Q: What does DFT (r2SCAN) give for a Ga atom (bonded to 4 O; 3.63 Å from the defect) at interstitial H (charge -1; as H on metal; nearest metals Ga at 1.6 Å, Zn at 3.1 Å, Zn at 3.2 Å, Ga at 3.2 Å and Zn at 3.3 Å) in underdense amorphous InGaZnO₄ of density 5.24 g/cm³ (remark: not checked against measurements; a learned potential made the glass; usually not the lowest form at this charge; without the cell's charged background, about 0.2 eV higher per unit of positive charge; with the core hole its sign may differ)?
A: The initial-state Ga 1s core-level shift (CLS) from the mean Ga binding energy in the defect-free film is 0.14 eV and the ΔEB(Ga 1s, initial state) with respect to the same site in the defect-free cell is -0.05 eV.

Task: estimate the DFT (r2SCAN) result for a Ga atom (bonded to 4 O; 3.38 Å from the defect) at an O vacancy holding one H (charge +1; as H on metal; the missing O was bonded to 3 Ga; nearest metals Ga at 1.7 Å, Ga at 1.9 Å, Ga at 2.5 Å, Ga at 3.1 Å and Ga at 3.5 Å) in Ga₂O₃ in the amorphous phase (remark: not checked against measurements; a learned potential made the glass; without the cell's charged background, about 0.2 eV higher per unit of positive charge; with the core hole its sign may differ).
Answer: initial-state Ga 1s core-level shift (CLS) from the mean Ga binding energy in the defect-free film -0.13 eV and ΔEB(Ga 1s, initial state) with respect to the same site in the defect-free cell 0.03 eV